Within PBEsol, the band of the Si-O stretch of OH bonded to Si (mixed with the motion of the slab's own bonds; bend of OH bonded to Si; 7 modes per cell) at the reacting site before the step Hf-O-H* + ZrCl4 → Hf-O-ZrCl3* + HCl (earlier: HfCl4 binds at O-H and loses Cl as HCl, then H2O replaces the grafted group's Cl with OH, releasing HCl (three times)) on hydroxylated (101) face of α-cristobalite SiO2 with 4.9 OH nm⁻² present as single silanols (1.6 nm² supercell) (remark: not checked against measurements; rough, from few k-points) is found to have an IR band intensity per simulation cell (sum over both field directions parallel to the surface) of 670 km/mol.

Within rev-vdW-DF2, the band of the C-H stretch of CH3 bonded to C (the higher in wavenumber of 2 such; one mode per cell) at the reacting site after the step Pt(MeCp)Me3 → Pt(MeCp)Me2* + Me* on pristine Ir(111) (1.0 nm² supercell) (remark: not checked against measurements; other bonds also changed, which the equation doesn't show; the product may have lower forms) is found to have a surface-normal component of the infrared intensity per cell of 3.1 km/mol.

The band of the scissor of NH2 bonded to Hf and Si (mixed with the scissor of NH2 bonded to Hf; 4 modes per cell) at the reacting site before the step N-HfCl2(NH2)* + NH3 → N-HfCl(NH2)2* + HCl (earlier: HfCl4 binds at N-H and loses Cl as HCl, then NH3 replaces the grafted group's Cl with NH2, releasing HCl) on β-Si3N4(0001) with 6.0 NH2 and 6.0 NH per nm² (1.5 nm² cell) was studied in PBEsol (remark: not checked against measurements; rough, from few k-points), where its IR band intensity per simulation cell (sum over both field directions parallel to the surface) equals 31 km/mol.

The band of the skeletal bend at C bonded to Mo and O (mixed with the skeletal bend at Mo bonded to five C and O; skeletal bend at O bonded to C and Hf; the highest in wavenumber of 4 such; 2 modes per cell) at the reacting site after the step Mo(CO)6 → Mo(CO)5* + CO on HfO2(-111) (monoclinic, hydroxylated, terminal OH 2.3/nm², bridging OH 2.3/nm²) (1.3 nm² supercell) was studied in r²SCAN+rVV10 (remark: not checked against measurements; the product may have lower forms), where its surface-normal component of the infrared intensity per cell equals 0.8 km/mol.

The band of the bend of SnH bonded to three Si (2 modes per cell) at the reacting site after the step AsH3(g) → AsH2* + H* (at the two atoms of one dimer (bare Si and bare Sn)) on pristine Si(001)(2×1) (2.4 nm² supercell) was studied in PBEsol (remark: not checked against measurements; the product may have lower forms), where its surface-normal component of the infrared intensity per cell equals 0.3 km/mol.

The band of the antisymmetric W-Cl stretch of Cl bonded to Mo and W (one mode per cell) at the reacting site after the step WCl5 → WCl4* + Cl* on bare Mo(110) (1.1 nm² cell) was studied in rev-vdW-DF2 (remark: not checked against measurements; the product may have lower forms), where its surface-normal component of the infrared intensity per cell equals 0.0 km/mol.

The band of the bend of OH bonded to Ga and In (mixed with the bend of OH bonded to Ga; the lower in wavenumber of 2 such; one mode per cell) at the reacting site after the step O-AlCl2* + H2O → O-AlCl(OH)* + HCl (earlier: AlCl3 monomer binds at O-H and loses Cl as HCl) on amorphous InGaZnO4 surface carrying 6.9 × 10¹⁴ OH/cm² (1.2 nm² supercell) was studied in r²SCAN+rVV10 (remark: not checked against measurements; one small patch, and a learned potential made the glass; noisy force constants; the product may have lower forms), where its surface-normal component of the infrared intensity per cell equals 0.6 km/mol.

Within rev-vdW-DF2, the band of the C-H stretch of CH3 bonded to N (the highest in wavenumber of 4 such; 2 modes per cell) at the reacting site after the step Ti(NMe2)4 → Ti(NMe2)3* + NMe2* on pristine Ru(0001) (1.0 nm² supercell) (remark: not checked against measurements; the product may have lower forms) is found to have a surface-normal component of the infrared intensity per cell of 0.8 km/mol.

The band of the symmetric N-C stretch of CH3 bonded to N (the higher in wavenumber of 2 such; 3 modes per cell) at the reacting site after the step Hf(NMe2)4 → Hf(NMe2)3* + NMe2* on AlN(10-10), clean surface (0.9 nm² supercell) was studied in r²SCAN+rVV10 (remark: not checked against measurements; the product may have lower forms), where its surface-normal component of the infrared intensity per cell equals 39 km/mol.

The band of the wag of PH2 bonded to Si (one mode per cell) at the reacting site after the step PH3(g) → PH2* + H* (at the two atoms of one dimer (bare Si and bare Si)) on clean Si0.75Ge0.25(001)-2×1 (2.4 nm² cell) was studied in r²SCAN+rVV10 (remark: not checked against measurements; the product may have lower forms), where its surface-normal component of the infrared intensity per cell equals 1.3 km/mol.

Within rev-vdW-DF2, the band of the skeletal bend at C bonded to Mo and O (mixed with the skeletal bend at Mo bonded to three Al and five C; the 2nd highest in wavenumber of 4 such; 4 modes per cell) at the reacting site after the step Mo(CO)6 → Mo(CO)5* + CO* on pristine Al(111) (1.1 nm² supercell) (remark: not checked against measurements; the product may have lower forms) is found to have a surface-normal component of the infrared intensity per cell of 2.7 km/mol.

Within PBEsol, the band of the rock of CH3 bonded to Si (mixed with the antisymmetric Si-C stretch of CH3 bonded to Si; the 2nd highest in wavenumber of 3 such; 2 modes per cell) at the reacting site after the step SiMe3(NMe2) → SiMe3* + NMe2* on bare Cu(111) (0.9 nm² cell) (remark: not checked against measurements; the product may have lower forms) is found to have a surface-normal component of the infrared intensity per cell of 0.1 km/mol.

The band of the rock of CH3 bonded to Si (the highest in wavenumber of 4 such; 3 modes per cell) at the reacting site after the step SiMe3Cl → SiMe3* + Cl* on clean alpha-Al2O3 (0001) (1.4 nm² supercell) was studied in PBEsol (remark: not checked against measurements; other bonds also changed, which the equation doesn't show; the product may have lower forms; rough, from few k-points), where its IR band intensity per simulation cell (sum over both field directions parallel to the surface) equals 450 km/mol.

The band of the bend of PH bonded to Ga, In and P (the higher in wavenumber of 2 such; one mode per cell) at the reacting site before the step Zn(CH3)2(g) + H* → ZnCH3* + CH4(g) (at a surface P atom; with one H on each dimer) on H-covered (2×2)-In0.5Ga0.5P(001) (1.3 nm² supercell) was studied in PBEsol (remark: not checked against measurements; rough, from few k-points), where its IR band intensity per simulation cell (sum over both field directions parallel to the surface) equals 110 km/mol.

The band of the bend of GeH bonded to three Ge (2 modes per cell) beside the reacting site before the step SiH3CH3(g) → SiH2CH3* + H* (at two bonded surface atoms (bare Ge and bare Ge)) on Ge(110) with adsorbed H covering the rest of the surface (1.4 nm² supercell) was studied in PBEsol (remark: not checked against measurements), where its surface-normal component of the infrared intensity per cell equals 1.2 km/mol.

The band of the Hf-O stretch of O bonded to Hf and three Mg (mixed with the Mg-O stretch of O bonded to Hf and three Mg; skeletal bend at Mg bonded to six O; one mode per cell) at the reacting site after the step O-H* + HfCl4 → O-HfCl3* + HCl on hydroxylated MgO(111) at a bridging-OH coverage of 13.1 per nm² (0.9 nm² supercell) was studied in PBEsol (remark: not checked against measurements; the product may have lower forms), where its surface-normal component of the infrared intensity per cell equals 42 km/mol.